Calculated properties

[PBEsol on HSE06 geometries] 3C-SiC, Cr on the Si site, 3C polytype, charge +1, spin 1/2, about D2d symmetry, nucleus: C with 4 Si at 1.88 to 1.89 Å, 3.62 Å from the atom with the most spin, mean of 8 alike: isotropic HFCC for ¹³C = 0.67 MHz, anisotropic ¹³C HFC A_aniso (A∥ = A_iso + 2A_aniso) = 0.46 MHz, Voronoi atomic spin population ρ = 0.000 electrons
[DD-PBE0 on HSE06 geometries] cubic diamond (C), substitutional Mo dopant, charge +1, spin 1/2, about C2v symmetry, nucleus: C with 4 C at 1.52 to 1.55 Å, 3.91 Å from the atom with the most spin, mean of 4 alike: isotropic HFCC for ¹³C = 2.25 MHz, anisotropic ¹³C HFC A_aniso (A∥ = A_iso + 2A_aniso) = 0.60 MHz, Voronoi atomic spin population ρ = 0.003 electrons